Simulation summary

[r2SCAN+rVV10 on r2SCAN geometries] rhodium (space group Fm-3m), (111) cleavage with H occupying interstitial sites on the fracture plane, 1 H per primitive in-plane unit cell (planar density 15.99 × 10¹⁴ cm⁻²), electrically neutral cell, fracture plane between layers originally 2.19 Å apart (remark: not checked against measurements): change in the rigid work of separation per H atom (from the pure crystal's) = -0.60 eV, peak traction (in rigid separation, estimated at r2SCAN's peak opening) = 27.6 GPa, relative change in the peak traction (from the pure crystal's, estimated at r2SCAN's peak opening) = -25.3 %
[r2SCAN+rVV10] Q³ α-cristobalite SiO2(101) surface (4.9 SiOH nm⁻²), band of the torsion of OH bonded to Si (one mode per cell) at the reacting site after the step O-HfBr3* + H → O-HfBr2* + HBr (earlier: HfBr4 binds at O-H and loses Br as HBr), simulation cell of 1.6 nm² (remark: such values missed their lab check in r2SCAN+rVV10; the product may have lower forms): harmonic wavenumber = 521 cm-1, harmonic wavenumber with D in place of H = 375 cm-1
[LDA on r2SCAN+rVV10 geometries] (010) 180° DW in polar Pca21-phase Hf0.5Zr0.5O2, with the tetragonal pattern reversed and the polar layers in register, which is locally Pbca, cations ordered in planes that alternate along c, at +2% biaxial strain across the polar axis (remark: not checked against measurements): wall energy = 0.2 mJ/m²
[DFT-r2SCAN] In-Ga-Zn oxide (amorphous, 1:3:6 metal atomic ratio), O atom (bonded to 2 Ga and 2 Zn; 3.67 Å from the defect) at interstitial H (charge -1; as a hydroxyl; nearest metals Ga at 2.5 Å, Zn at 2.5 Å, In at 3.0 Å, In at 3.0 Å and Ga at 3.0 Å) (remark: such values missed their lab check; a learned potential made the glass; it may ionize in a larger cell; metals trap two of the electrons, and in HSE06 such forms are almost never as stable as charge +1): quadrupole coupling C_Q of ¹⁷O = 2.04 MHz, field-gradient asymmetry η = 0.30
[DFT-r2SCAN] V_N near the Si3N4/GaN(1-100) interface, 3-coordinated site (all Si) in amorphous Si3N4, 5.2 Å away from interface 2 (remark: one site in one model; one charge is only metastable; the same calculation in HSE06 missed its lab check): transition level above valence band of GaN (+1/0) = 3.46 eV, transition level above valence band of GaN (+1/-1) = 3.42 eV, transition level above valence band of GaN (0/-1) = 3.38 eV
[BEEF-vdW on rescaled rev-vdW-DF2 geometries] subsurface interstitial N under the Cu(111) surface, the most weakly bound atom of an adsorbed layer of 5.9 N atoms/nm² (3 per cell), with the others left on the surface, most stable site 2.15 to 4.3 Å deep (remark: the same calculation in rev-vdW-DF2 missed its lab check on pure metals; this atom moved to a lower site on the surface, so it may no longer be the most weakly bound; a whole plane shifted sideways, so it may depend on the slab's size; reference state: metastable, as a structure with two adatoms bonded lies lower): energy relative to N on the surface = 0.47 eV
[DFT-r2SCAN] In-Ga-Zn oxide (amorphous, 1:2:1 metal atomic ratio), O atom (bonded to 1 In and 2 Ga; 2.86 Å from the defect) at interstitial H (charge -1; as H on metal; nearest metals Ga at 1.6 Å, Zn at 2.6 Å, Ga at 2.8 Å, Zn at 2.9 Å and In at 3.0 Å) (remark: such values missed their lab check; a learned potential made the glass; usually not the lowest form at this charge; includes a lasting rearrangement of the glass): quadrupole coupling C_Q of ¹⁷O = 5.50 MHz, field-gradient asymmetry η = 0.69
[r2SCAN+rVV10] monoclinic HfO2(001) after amination, with bridge-bonded NH2 at 3.8 nm⁻² and bridge-bonded OH at 3.8 nm⁻², O atom (bonded to Ru, and to Hf of the surface) of intact adsorbed RuO4, adsorbate coverage of 0.95 per nm² (remark: the surface is metastable, as it has a lower form): bond length O-Ru = 1.71 Å, bond length O-Hf (to the surface) = 2.38 Å, height above the adsorbate-free surface's top heavy atom = 0.8 Å